4H-CSi, complex formed by fluorine replacing carbon and germanium replacing silicon, 4H polytype, charge 0, spin 1/2, on the hexagonal site of Si and the quasi-cubic site of C, about C1 symmetry, nucleus: Si with 4 C at 1.86 to 1.89 Å, 3.33 Å from the atom with the most spin
functional: DD-PBE0 on HSE06 geometries
net spin within the atom's Voronoi cell: 0.019 electrons